Calculated properties

crystal  space group  system  theory  remark  result
PdTeI  P42/mmc  (001) surface, 8.4 Å film  WC  -  DOS within ~0.2 eV of EF 0.578 states/eV per atom
Y2Cu3Zn4Al  #115  Pb-on-Al substitution, substitution level 1/4  DFT-PBEsol  -  DOS within ~0.4 eV of EF 0.527 states/eV per atom
Ru2Cu3Pt5Al4  #38  -  HISS  -  calculated bandgap energy 0.00 eV
Zr3GaO  Cmcm  (100) surface, 6.9 Å film  DFT-r2SCAN  -  average nearest-neighbor distance ⟨dNN⟩ 2.319 Å; distance between the top and bottom atomic planes of the slab 5.463 Å; shortest interatomic distance 2.194 Å
Nb2MoVS8  #25  neutral Mo-on-Nb antisite (site 1 of 2), 24 atoms per supercell  PBEsol+DMFT  -  maximum PM-phase persistent d-shell moment 0.738 μB; highest instantaneous on-site magnetic moment of the d electrons 1.891 μB
BaSrPtZn(11-20)  #160  8.9 Å thick film  DFT-HSE06  doubtful: it includes the strain energy of another functional's geometry  specific surface energy 0.51 J/m^2
Sc2Te3 (scandium sesquitelluride)  #148  (11-20)-oriented surface, 10.6 Å thick film  vdW-DF3-opt1  doubtful: it includes the strain energy of another functional's geometry  specific surface energy 0.69 J/m^2
SrCdAsI  #166  ultrathin sheet, 1-layer-thick film  r²SCAN+D4  -  me* 0.10 m₀